Computed values

Q: What does transition-state theory on r2SCAN+rVV10 give for the reaction O-Zr(C5H5)(NMe2)(OH)* + H2O → O-Zr(C5H5)(OH)2* + HNMe2 (co-reactant's ligand exchange; following O-H* + ZrCp(NMe2)3 → O-Zr(C5H5)(NMe2)2* + HNMe2 and then O-Zr(C5H5)(NMe2)2* + H2O → O-Zr(C5H5)(NMe2)(OH)* + HNMe2; the grafted Zr is bonded to one O of the surface) on α-cristobalite SiO2(101) at a hydroxyl coverage of 4.9 nm⁻² (one OH per silanol Si) (in-plane supercell area of 1.63 nm²) (remark: this method missed its lab check on barriers)?
A: The log10(k/s⁻¹) from the adsorbed state at 100 °C is 9.3, the log10(k/s⁻¹) from the adsorbed state at 200 °C is 10.4, the log10(k/s⁻¹) from the adsorbed state at 300 °C is 11.0 and the log10(k/s⁻¹) from the adsorbed state at 400 °C is 11.5.